crystal, space group, functional, result
TaCo3Ga2, P-3m1, r2SCAN, resistivity times mean free path along worst axis 40.9 ×10⁻¹⁶ Ω m²; spin polarisation of current 88 %
Ti2ZnN MAX phase, -, r2SCAN, resistivity times mean free path along worst axis 26.9 ×10⁻¹⁶ Ω m²
VZn3, "P4/mmm, #123", r2SCAN, resistivity times mean free path along worst axis 26.1 ×10⁻¹⁶ Ω m²
BaZr2Se4, "Cmcm, #63", r2SCAN+rVV10, resistivity times mean free path along worst axis 117 ×10⁻¹⁶ Ω m²
La2Ir3Al, "R-3m, #166", r2SCAN, resistivity times mean free path along worst axis 21.5 ×10⁻¹⁶ Ω m²
V2Mo5, "C2/m, #12", r2SCAN, resistivity times mean free path along worst axis 8.42 ×10⁻¹⁶ Ω m²
BaMg3Ag2, "P6/mmm, #191", r2SCAN, resistivity times mean free path along worst axis 27.1 ×10⁻¹⁶ Ω m²
SrCu3Al5, "Cmcm, #63", r2SCAN, resistivity times mean free path along worst axis 23.6 ×10⁻¹⁶ Ω m²
Zr3NiRu2, "P4/mmm, #123", r2SCAN, resistivity times mean free path along worst axis 30.3 ×10⁻¹⁶ Ω m²
PdAu4, C2/m, r2SCAN, resistivity times mean free path along worst axis 12.3 ×10⁻¹⁶ Ω m²
LaNi3Zn9, C2/m, r2SCAN, resistivity times mean free path along worst axis 17.0 ×10⁻¹⁶ Ω m²
PtIn5, I4/mcm, r2SCAN, resistivity times mean free path along worst axis 39.9 ×10⁻¹⁶ Ω m²
Ba2RhCuN, "P4/mmm, #123", r2SCAN+rVV10, resistivity times mean free path along worst axis 28.9 ×10⁻¹⁶ Ω m²
ScZr6Co2, "Immm, #71", r2SCAN, resistivity times mean free path along worst axis 25.4 ×10⁻¹⁶ Ω m²
Mg14ZrNi, "P-6m2, #187", r2SCAN, resistivity times mean free path along worst axis 44.9 ×10⁻¹⁶ Ω m²
CaMg6, "Pnma, #62", r2SCAN, resistivity times mean free path along worst axis 32.3 ×10⁻¹⁶ Ω m²
V3Mn2Al3, Immm, r2SCAN, resistivity times mean free path along worst axis 42.1 ×10⁻¹⁶ Ω m²; spin polarisation of current 19 %
Ni2PtGe4, "R-3m, #166", r2SCAN, resistivity times mean free path along worst axis 19.5 ×10⁻¹⁶ Ω m²
La2MgRh4Bi3, "P-4m2, #115", r2SCAN, resistivity times mean free path along worst axis 36.6 ×10⁻¹⁶ Ω m²
Ag2FeF6, P42/mnm, r2SCAN+U, resistivity times mean free path along worst axis 237 ×10⁻¹⁶ Ω m²; spin polarisation of current 100 %
Sc5NiGa2, Pbam, r2SCAN, resistivity times mean free path along worst axis 51.0 ×10⁻¹⁶ Ω m²
Sc3CuAl3Ge2, "P-62m, #189", r2SCAN, resistivity times mean free path along worst axis 26.3 ×10⁻¹⁶ Ω m²
HfNbSn, "I4/mmm, #139", r2SCAN, resistivity times mean free path along worst axis 19.6 ×10⁻¹⁶ Ω m²
Sc5Sn2, "C2/c, #15", r2SCAN, resistivity times mean free path along worst axis 39.1 ×10⁻¹⁶ Ω m²; spin polarisation of current 0.0 %